DFT results

## PdPtTe₃ (space group No. 166)
r2SCAN+rVV10 results
spectral extent of optical hyperbolicity: 0.00 eV
mean imaginary dielectric constant ε₂ due to interband transitions at wavelengths of 800 to 2500 nm: 53

## Sc2ZrRh4Zn (space group R-3m)
DFT (r2SCAN) results
spectral extent of optical hyperbolicity: 0.00 eV
mean imaginary dielectric constant ε₂ due to interband transitions at wavelengths of 800 to 2500 nm: 43

## Sc₅GeSe₅ (space group No. 12)
DFT (r2SCAN) results
spectral extent of optical hyperbolicity: 0.00 eV
mean imaginary dielectric constant ε₂ due to interband transitions at wavelengths of 800 to 2500 nm: 3.6

## La2PtGa3 (space group Fmmm)
DFT (r2SCAN) results
spectral extent of optical hyperbolicity: 0.00 eV
mean imaginary dielectric constant ε₂ due to interband transitions at wavelengths of 800 to 2500 nm: 36